Computed values

DFT-HSE06 run on Bi2O3 (space group R-3c) finished: calculated VBM–CBM gap = 3.09 eV; vs lab value: Bi2O3 (P21/c): band gap 2.8 eV (approximate)
DFT-r2SCAN run on LaCrOSe2 (space group Pnma) finished: calculated VBM–CBM gap = 0.92 eV
DFT-HSE06 run on SbTeBr (space group #156) finished: calculated VBM–CBM gap = 1.15 eV
DFT-HSE06 run on K2AgVSe4 (space group #70) finished: calculated VBM–CBM gap = 1.45 eV